Calculated properties

| Crystal | Space group | Theory | Plasma frequency of the Drude term [eV] |
|---|---|---|---|
| LiBi | P4/mmm | r2SCAN+rVV10, from the optical spectrum | 8.79 |